## NaAuSn (space group Pnma)
r2SCAN meta-GGA results
B: 51 GPa
elastic shear modulus: 19 GPa
Young's modulus (Y): 50 GPa

## Th2Mo2C3 (space group C2/m)
DFT (PBEsol) results
B: 174 GPa
elastic shear modulus: 84 GPa
Young's modulus (Y): 218 GPa